First-principles data

At the r2SCAN level, a substitutional silicon impurity at the boron site (next to 2 P and 2 Sb) in AlB$_3$P$_2$Sb$_2$ [Cmm2] (sublattice concentration 1/12) shows a density of states within about 0.4 eV of the Fermi energy of 0.108 states/eV per atom.
At the PBEsol level, a neutral carbon-on-silicon antisite defect (3-fold site) in Ge$_5$Si$_2$C$_5$ [Pm] (periodic cell with 24 atoms) shows a density of states within about 0.4 eV of the Fermi energy of 0.137 states/eV per atom.
At the PBEsol level, the (11$\bar{2}$0) facet of PTaC$_2$ [R3m] (thickness t = 15.2 Å) (remark: doubtful: the cells may differ in a second way, such as a distortion that only some of them made, so their differences needn't come from the stated change) shows a density of states within about 0.2 eV of the Fermi energy of 0.482 states/eV per atom.
At the PBE level, Pt2GeSi [Pmn21] shows a volume of 16.1 Å³/atom.
According to PBE, Pb2TiSnO6 [I4mm] has an orientationally averaged effective hole mass (harmonic average) of 0.724 m_e, a single-crystal elastic constant C11 of 203.3 GPa, a single-crystal elastic constant C12 of 46.36 GPa, a single-crystal elastic constant C13 of 47.94 GPa, a single-crystal elastic constant C33 of 50.61 GPa and a single-crystal elastic constant C44 of 3.62 GPa.
At the PET-MAD-S 1.6 (machine-learned potential) level, the (10$\bar{1}$0) facet of wurtzite zinc selenide [P6$_3$mc] (thickness t = 13.8 Å) shows a surface formation energy of 0.39 J/m2. In experiments on ZnSe (F-43m), the surface energy is 0.6 J/m² ((110) face, fracture energy, fracture experiments).
According to PW91, the (11$\bar{2}$0) facet of CuPt-ordered In$_2$PAs (thickness t = 6.3 Å) has an electron affinity χ of 4.50 eV.
According to PBEsol, GeTiN$_2$O [P2$_1$] has a volumetric mass density of 3.555 g/cm3, an average distance from each atom to its closest neighbor of 1.802 Å, an a of 5.741 Å, a cell parameter along the b axis of 5.223 Å, a unit-cell edge length c of 5.773 Å and an interaxial angle β in the conventional cell of 117.4 degrees.
According to PBEsol, the (100) facet of MoW$_2$Si$_6$ [Fmmm] (thickness t = 4.5 Å) has a density of states within about 0.2 eV of the Fermi energy of 0.576 states/eV per atom.
At the PBEsol level, the (11$\bar{2}$0) facet of CuPt-ordered In$_2$AsSb [R3m] (thickness t = 8.9 Å) shows an average distance from each atom to its closest neighbor of 2.675 Å, a height difference between the highest and lowest nuclei in the film of 7.667 Å and a minimum nearest-neighbour distance of 2.623 Å.
According to HSE03, the (100) facet of zirconium titanate (ZrTiO$_4$) [I$\bar{4}$m2] (thickness t = 5.8 Å) has an electron affinity χ of 3.59 eV.
According to PBEsol, a substitutional boron impurity at the silicon site (site 1 of 4) in GeSi$_2$N$_4$ [Pm] (sublattice concentration 1/8) (remark: doubtful: the moment doesn't fit the electron count, so bands are partly filled on this k-mesh) has a total spin moment per cell of 0.749 μ_B and a maximum local spin moment of 0.144 μ_B.
According to LDA, the (110) facet of lithium thiogallate (LiGaS$_2$) [Pna2$_1$] (thickness t = 10.1 Å) (remark: doubtful: it includes the strain energy of another functional's geometry) has a surface formation energy of 0.76 J/m2.
At the PBEsol level, the (11$\bar{2}$0) facet of RuMgN$_2$ [R3m] (thickness t = 8.2 Å) shows an ionisation energy of 3.66 eV.
At the HSE06@PBE level, the (11$\bar{2}$0) facet of GaInPAs [R3m] (thickness t = 4.1 Å) shows an electron affinity χ of 3.34 eV.
According to LDA, a sheet of TiSSe [P6$_3$mc] (3-layer slab) (remark: doubtful) has an ionisation energy of 6.32 eV.